Simulation summary

| Compound | Space group | System | Functional | Remark | Result |
|---|---|---|---|---|---|
| Ti2CN | I41/amd | substitutional Mg impurity at the Ti site, alloy with an ordered atomic arrangement | RPBE on r2SCAN geometries | not checked against measurements | solution energy of Mg relative to bulk Mg and bulk Ti 2.53 eV |
| Ni3Si | Pm-3m | one S atom captured by the Si monovacancy, S coordination: 12 Ni, incl. E_f(V_Si) vs. elemental Si, S source: H2S, H2 released | RPBE on rescaled r2SCAN geometries | not checked against measurements | dissolution energy neglecting zero-point vibrations 2.80 eV; dissolution energy with r2SCAN zero-point correction 2.69 eV |